Simulation summary

When a missing Sn atom (V_{Sn}) in Ag2HgSnTe2S2 (space group C2) is calculated with r²SCAN+rVV10 with HSE06 band edges (remark: further charges may be stable), the zero-phonon line for hole capture in charge state -2 is 0.42 eV, the reorganisation energy λ for hole capture by a centre of charge -2 is 0.09 eV, the free-to-bound emission peak (radiative hole capture, initial q = -2) is 0.33 eV and the spectral width of the emission at T = 300 K (h⁺ capture, initial q = -2) is 0.16 eV.

We ran r²SCAN+rVV10 with HSE06 band edges on As incorporated on the Ge sublattice (As_{Ge}) in GeSe2 (space group Fdd2) (Wyck. 16b, frac. coords. 0.12 0.14 -0.02) and found that its zero-phonon line for hole capture in charge state 0 is 1.26 eV, its reorganisation energy λ for hole capture by a centre of charge 0 is 0.53 eV, its average phonon energy for hole capture in charge state 0 is 16 meV, its S (Huang–Rhys, lower bound) for h⁺ capture at q = 0 is 32.8, its crossing-point barrier for nonradiative multiphonon hole capture by the center in charge state 0 is 0.25 eV and its free-to-bound emission peak (radiative hole capture, initial q = 0) is 0.72 eV.

We ran r²SCAN with HSE06 band edges on Mg on Al's site in Al11O15N (space group P1) (site 1a at 0.53 0.0 0.48) and found that its ZPL of the conduction-band-to-defect transition (initial charge state 0) is 4.14 eV, its Franck–Condon shift for electron capture at charge 0 is 1.42 eV, its avg. phonon energy (e⁻ capture at q = 0) is 81 meV, its lower-bound Huang-Rhys factor for capture of an electron by the defect with charge 0 is 17.6, its configuration-coordinate crossing-point barrier for electron capture by the 0 charge state is 1.30 eV and its luminescence band maximum for radiative capture of an electron by the defect with charge 0 is 2.72 eV.

We ran r²SCAN+rVV10 with HSE06 band edges on a missing Ga atom (V_{Ga}) in InGaAlSb3 (space group Imm2) and found that its zero-phonon line for hole capture in charge state 0 is 0.49 eV, its reorganisation energy λ for hole capture by a centre of charge 0 is 0.23 eV, its average phonon energy for hole capture in charge state 0 is 13 meV, its S (Huang–Rhys, lower bound) for h⁺ capture at q = 0 is 18.3 and its crossing-point barrier for nonradiative multiphonon hole capture by the center in charge state 0 is 0.07 eV.

We ran r²SCAN with HSE06 band edges on a Eu atom occupying a Sb lattice site in orthorhombic O3Sb2 (space group Pccn, no. 56) (remark: further charges may be stable) and found that its ZPL of the conduction-band-to-defect transition (initial charge state 0) is 1.67 eV, its Franck–Condon shift for electron capture at charge 0 is 0.57 eV, its avg. phonon energy (e⁻ capture at q = 0) is 52 meV, its lower-bound Huang-Rhys factor for capture of an electron by the defect with charge 0 is 11.0, its configuration-coordinate crossing-point barrier for electron capture by the 0 charge state is 0.53 eV and its luminescence band maximum for radiative capture of an electron by the defect with charge 0 is 1.10 eV.

We ran HSE06 on N incorporated on the O sublattice (N_{O}) in ordered Mg0.5Zn0.5O (space group Pmc2_1) (2a (0, 0.16, 0.62)) and found that its zero-phonon line for hole capture in charge state -1 is 2.34 eV, its reorganisation energy λ for hole capture by a centre of charge -1 is 0.85 eV, its average phonon energy for hole capture in charge state -1 is 58 meV, its S (Huang–Rhys, lower bound) for h⁺ capture at q = -1 is 14.6, its crossing-point barrier for nonradiative multiphonon hole capture by the center in charge state -1 is 0.65 eV and its free-to-bound emission peak (radiative hole capture, initial q = -1) is 1.49 eV.

We ran r²SCAN with HSE06 band edges on a missing Sr atom (V_{Sr}) in paracelsian-type SrGa2Si2O8 (remark: further charges may be stable) and found that its ZPL of the conduction-band-to-defect transition (initial charge state -1) is 3.53 eV, its Franck–Condon shift for electron capture at charge -1 is 1.29 eV, its avg. phonon energy (e⁻ capture at q = -1) is 76 meV, its lower-bound Huang-Rhys factor for capture of an electron by the defect with charge -1 is 16.9, its configuration-coordinate crossing-point barrier for electron capture by the -1 charge state is 0.98 eV and its luminescence band maximum for radiative capture of an electron by the defect with charge -1 is 2.24 eV.

We ran r²SCAN with HSE06 band edges on a Dy atom occupying a Cu lattice site in monoclinic Cu2Ga2S3Se (space group C2, no. 5) (remark: further charges may be stable) and found that its zero-phonon line for hole capture in charge state 0 is 1.30 eV, its reorganisation energy λ for hole capture by a centre of charge 0 is 0.50 eV, its average phonon energy for hole capture in charge state 0 is 23 meV, its S (Huang–Rhys, lower bound) for h⁺ capture at q = 0 is 21.3, its crossing-point barrier for nonradiative multiphonon hole capture by the center in charge state 0 is 0.32 eV and its free-to-bound emission peak (radiative hole capture, initial q = 0) is 0.80 eV.